{"formula": "Hf2PtSi2", "sg": "P4/mbm, #127", "xc": "PBEsol", "average DOS within approximately ±0.4 eV of the Fermi level [states/eV per atom]": 0.383}
{"formula": "MoW11S6Te18", "sg": "P31m, #157", "xc": "optPBE-vdW", "calculated HOMO-LUMO gap [eV]": 0.000}
{"formula": "Ru2CoNi3Al6", "sg": "P3m1", "xc": "HSE03", "average DOS within approximately ±0.4 eV of the Fermi level [states/eV per atom]": 0.386}
{"formula": "C3Se2Cl4", "sg": "P21/m", "case": "neutral Cl-on-Se antisite, 36-atom cell, from the pure elements", "xc": "r²SCAN+D3(BJ)-ATM", "E_form [eV]": 0.78}